Simulation summary

Within rev-vdW-DF2, the band of the bend of OH bonded to three Y (the lower in wavenumber of 2 such; one mode per cell) at the reacting site after the step O-H* + MoO2Cl2 → O-MoO2Cl* + HCl on hydroxylated bixbyite Y2O3(111) surface with 3.1 bridging OH/nm² (1.9 nm² supercell) (remark: not checked against measurements; the product may have lower forms) is found to have an infrared intensity (per cell, field normal to the surface) of 1.2 km/mol.

Substitutional O on the N site complexed with substitutional Ti on the Al site in 2H-aluminium nitride (charge -1, spin 3/2, about C1 symmetry, nucleus: Al with 3 N at 1.90 to 1.95 Å and 1 O at 1.91 Å, 2.85 Å from the atom with the most spin) was studied in PBEsol on HSE06 geometries (remark: the isotropic part lacks core polarization), where its isotropic ²⁷Al hyperfine coupling a equals 40.2 MHz and its axial ²⁷Al hyperfine coupling b (A∥ = a + 2b) equals 4.81 MHz.